Simulation summary

Crystal & Space group & System & Theory & Remark & Result \\
\hline
VFeSi & P$\bar{6}$2m, hexagonal & - & r2SCAN & - & theoretical E$_{gap}$ 0.00 eV \\
MnIrO$_4$ & I4$_1$md, tetragonal & - & r2SCAN & - & density 8.66 g cm⁻³; decomposition energy ΔE$_d$ (compound minus competing phases) 18 meV/atom; cohesion energy 5.08 eV per atom \\
CuGePS & Pmn2$_1$, orthorhombic & - & r2SCAN & - & shear modulus μ 47 GPa; elastic modulus 119 GPa \\
Mg2SiO4 & Pbam & - & HSE06 with spin-orbit coupling where it matters, over all directions & - & electron effective mass 0.40 m_e \\
MgZr$_2$Cu(001) surface & P4mm, tetragonal & - & RPA, on RPBE's structures & - & E$_{ads}$^RPA(CO) -1.31 eV \\
K2Ca2IrO6 & C2/m & - & r2SCAN & - & net magnetization 0.00 μB/atom \\
Tm4Zr3O12 & P-1 & - & HSE06 & 4f levels left out & theoretical minimum direct energy gap 6.05 eV \\
indium titanate (In$_2$TiO$_5$) & Pnma, orthorhombic & La$_\text{Ti}$ & the study of a defect (r²SCAN, against HSE06's band edges) & - & defect formation energy (DFE) with E$_F$ at the center of the band gap, under defect-favoring growth conditions 4.78 eV \\
potassium aluminum molybdate (KAlMo$_2$O$_8$) & P$\bar{3}$m1, trigonal & - & r²SCAN+rVV10, averaged at 300 K & - & direction-averaged hole mass 2.93 m_e \\
In$_{12}$Al$_4$O$_{24}$F & R$\bar{3}$, rhombohedral & spin-unpolarized & r²SCAN+rVV10 & - & density 6.59 g cm⁻³; cohesion energy 5.01 eV per atom; DOS at E$_F$ 0.457 per eV per atom \\
La$_{10}$Bi$_8$O$_{27}$ & P1, triclinic & - & r2SCAN & - & clamped-ion permittivity ε$_∞$ computed with the r2SCAN functional 4.53 \\
CsInF$_3$ & Fm$\bar{3}$m, cubic & - & an optimally tuned hybrid (PBE-based, with a spin-orbit correction) & - & theoretical lowest direct band gap minus fundamental band gap from the optimally tuned hybrid 0.36 eV \\